First-principles data

the gas-phase reaction GeMe3(GeH3) → GeMe3 + GeH3 by a collision-limit estimate on PBE0-D3(BJ) (remark: not checked against measurements) → log10 of an upper bound on the high-pressure rate constant in s⁻¹ (200 °C) -13.6, log10 of an upper bound on the high-pressure rate constant in s⁻¹ (300 °C) -8.0, log10 of an upper bound on the high-pressure rate constant in s⁻¹ (400 °C) -4.1
gas-phase reaction GeF(OH)3 → Ge(OH)3 + F by a collision-limit estimate on r2SCAN-D4//PBE0-D3(BJ) (remark: not checked against measurements) → log10 of an upper bound on the high-pressure rate constant in s⁻¹ (200 °C) -40.5, log10 of an upper bound on the high-pressure rate constant in s⁻¹ (300 °C) -30.5, log10 of an upper bound on the high-pressure rate constant in s⁻¹ (400 °C) -23.4
gas-phase reaction TiCl4 → TiCl3 + Cl by a collision-limit estimate on ωB97M(2)//PBE0-D3(BJ) (remark: not checked against measurements) → log10 of an upper bound on the high-pressure rate constant in s⁻¹ (200 °C) -24.2, log10 of an upper bound on the high-pressure rate constant in s⁻¹ (300 °C) -17.0, log10 of an upper bound on the high-pressure rate constant in s⁻¹ (400 °C) -11.9
gas-phase reaction SeCl(SH) → SeCl + SH by a collision-limit estimate on r2SCAN-D4//PBE0-D3(BJ) (remark: not checked against measurements) → log10 of an upper bound on the high-pressure rate constant in s⁻¹ (200 °C) -9.8, log10 of an upper bound on the high-pressure rate constant in s⁻¹ (300 °C) -5.2, log10 of an upper bound on the high-pressure rate constant in s⁻¹ (400 °C) -2.0
the gas-phase reaction Si(NMe2)3(dmp) → Si(NMe2)3 + dmp, dmp: 3-dimethylaminopropyl by a collision-limit estimate on CCSD(T)//PBE0-D3(BJ) (remark: not checked against measurements) → log10 of an upper bound on the high-pressure rate constant in s⁻¹ (200 °C) -19.6, log10 of an upper bound on the high-pressure rate constant in s⁻¹ (300 °C) -12.3, log10 of an upper bound on the high-pressure rate constant in s⁻¹ (400 °C) -7.2
gas-phase reaction ScF3 → ScF2 + F by a collision-limit estimate on ωB97M-V//PBE0-D3(BJ) (remark: not checked against measurements) → log10 of an upper bound on the high-pressure rate constant in s⁻¹ (200 °C) -55.2, log10 of an upper bound on the high-pressure rate constant in s⁻¹ (300 °C) -42.6, log10 of an upper bound on the high-pressure rate constant in s⁻¹ (400 °C) -33.7
gas-phase reaction Cr(CO)5(thf) → Cr(CO)4(thf) + CO, thf: tetrahydrofuran by a collision-limit estimate on r2SCAN-D4//PBE0-D3(BJ) (remark: not checked against measurements) → log10 of an upper bound on the high-pressure rate constant in s⁻¹ (200 °C) 1.7, log10 of an upper bound on the high-pressure rate constant in s⁻¹ (300 °C) 4.6, log10 of an upper bound on the high-pressure rate constant in s⁻¹ (400 °C) 6.6
gas-phase reaction [WH5]2 → 2 WH5 by a collision-limit estimate on CCSD(T)//PBE0-D3(BJ) (remark: not checked against measurements) → log10 of an upper bound on the high-pressure rate constant in s⁻¹ (200 °C) -25.3, log10 of an upper bound on the high-pressure rate constant in s⁻¹ (300 °C) -17.5, log10 of an upper bound on the high-pressure rate constant in s⁻¹ (400 °C) -12.1
gas-phase reaction InH2(NHMe) → InH2 + NHMe by a collision-limit estimate on CCSD(T)//PBE0-D3(BJ) (remark: not checked against measurements) → log10 of an upper bound on the high-pressure rate constant in s⁻¹ (200 °C) -14.4, log10 of an upper bound on the high-pressure rate constant in s⁻¹ (300 °C) -8.7, log10 of an upper bound on the high-pressure rate constant in s⁻¹ (400 °C) -4.8
gas-phase reaction TaEt2 → TaEt + Et by a collision-limit estimate on PBE0-D3(BJ) (remark: not checked against measurements) → log10 of an upper bound on the high-pressure rate constant in s⁻¹ (200 °C) -13.4, log10 of an upper bound on the high-pressure rate constant in s⁻¹ (300 °C) -7.6, log10 of an upper bound on the high-pressure rate constant in s⁻¹ (400 °C) -3.5
gas-phase reaction [InCl2(OtBu)]2 → 2 InCl2(OtBu) by a collision-limit estimate on ωB97M(2)//PBE0-D3(BJ) (remark: not checked against measurements) → log10 of an upper bound on the high-pressure rate constant in s⁻¹ (200 °C) -8.4, log10 of an upper bound on the high-pressure rate constant in s⁻¹ (300 °C) -3.3, log10 of an upper bound on the high-pressure rate constant in s⁻¹ (400 °C) 0.3
gas-phase reaction InCl2(OAc) → InCl2 + OAc by a collision-limit estimate on PBE0-D3(BJ) (remark: not checked against measurements) → log10 of an upper bound on the high-pressure rate constant in s⁻¹ (200 °C) -21.1, log10 of an upper bound on the high-pressure rate constant in s⁻¹ (300 °C) -14.0, log10 of an upper bound on the high-pressure rate constant in s⁻¹ (400 °C) -9.0
gas-phase reaction MoO2Cl2(NH2Me) → MoO2Cl2 + MeNH2 by a collision-limit estimate on r2SCAN-D4//PBE0-D3(BJ) (remark: not checked against measurements) → log10 of an upper bound on the high-pressure rate constant in s⁻¹ (200 °C) 9.3, log10 of an upper bound on the high-pressure rate constant in s⁻¹ (300 °C) 10.9, log10 of an upper bound on the high-pressure rate constant in s⁻¹ (400 °C) 12.0
the gas-phase reaction MgCp(NHtBu) → MgCp + NHtBu by a collision-limit estimate on PBE0-D3(BJ) (remark: not checked against measurements) → log10 of an upper bound on the high-pressure rate constant in s⁻¹ (200 °C) -14.9, log10 of an upper bound on the high-pressure rate constant in s⁻¹ (300 °C) -9.0, log10 of an upper bound on the high-pressure rate constant in s⁻¹ (400 °C) -4.9
the gas-phase reaction [Zn(OtBu)2]2 → 2 Zn(OtBu)2 by a collision-limit estimate on ωB97M(2)//PBE0-D3(BJ) (remark: not checked against measurements) → log10 of an upper bound on the high-pressure rate constant in s⁻¹ (200 °C) 1.1, log10 of an upper bound on the high-pressure rate constant in s⁻¹ (300 °C) 4.6, log10 of an upper bound on the high-pressure rate constant in s⁻¹ (400 °C) 7.0
gas-phase reaction Si2Cl6 → SiCl3 + SiCl3 by a collision-limit estimate on ωB97M(2)//PBE0-D3(BJ) (remark: not checked against measurements) → log10 of an upper bound on the high-pressure rate constant in s⁻¹ (200 °C) -16.1, log10 of an upper bound on the high-pressure rate constant in s⁻¹ (300 °C) -9.8, log10 of an upper bound on the high-pressure rate constant in s⁻¹ (400 °C) -5.4